crystal, symmetry, case, theory, result, experiment
Al4Ti2C5, #166, -, DFT-r2SCAN, net magnetic moment μ 0.00 μB/atom, -
ZrV2, P63/mmc, -, DFT-r2SCAN, ρ 6.28 g/cm^3; formation energy ΔE_cp relative to the most competing phases 47 meV atom⁻¹; E_coh 4.94 eV atom⁻¹; density of states at the Fermi level 1.13 per eV per atom, ZrV2 (Fd-3m): density = 6.4 g/cm³
Fe7InP8O32, #1, -, r2SCAN+U, E_f -2.17 eV atom⁻¹, -
beta′-Mg9Si5, -, -, HSE06 with spin-orbit coupling, calculated band gap E_g 0.17 eV, -
HfSc5N4, #12, (1 1 -2) face, DFT-r2SCAN, work function 2.62 eV, -
Cu7Ge, #225, -, the RPA on formation and cohesion (on r2SCAN's orbitals), formation energy from exact exchange plus RPA correlation (EXX+RPA) -0.01 eV atom⁻¹; RPA atomization energy per atom 3.34 eV atom⁻¹, -
SrS2C2N2, #15, -, DFT-r2SCAN, electronic dielectric permittivity ε_el (r2SCAN meta-GGA) 3.24, -
Nb3S4, #176, -, DFT-r2SCAN, E_f -1.31 eV atom⁻¹, -
Pb2Cs2Te3, #199, -, DFT-HSE06, calculated band gap E_g 1.67 eV, -
Zr5GeSb3, #193, (11-22) face, DFT-r2SCAN, work function 3.92 eV, -
Ba2CoF6, I4/mmm, -, r2SCAN+U, calculated E_g^dir 3.84 eV, -
ScAgBaTe3, #63, -, DFT-r2SCAN, atomic volume 31.0 Å3/atom, -
Sn8ZrMg16Ge7P32, #82, -, r2SCANh, calculated band gap E_g 2.16 eV, -
Sn4CaTe5, #139, -, DFT-r2SCAN, vertical energy spacing from the valence band edge to the next band below 0.48 eV, -
CdSrK2Sb2, #26, -, DFT-HSE06, calculated E_g^dir 0.89 eV; calculated E_g (with SOC) 0.72 eV, -
SnGe, #216, -, r2SCAN+rVV10, rigidity modulus 36 GPa; modulus of elasticity 90 GPa, -